Q: What does r2SCAN+rVV10 give for monoclinic C₉H₁₆N₃O₂P (P2₁, no. 4)?
A: The 2p orbital population per O atom (occupied states) is 4.7, the oxygen 2p band centre (filled states only, valence band top at zero) is -3.26 eV, the 2p orbital population per N atom (occupied states) is 3.2 and the nitrogen 2p band centre (filled states only, valence band top at zero) is -4.66 eV.

Task: estimate the DFT (r2SCAN) result for monoclinic Ca₂PdAlO₆ (P2₁/c, no. 14).
Answer: average Bader charge of Ca 1.60 e, average Bader charge of Pd 1.60 e, average Bader charge of Al 2.59 e and average Bader charge of O -1.23 e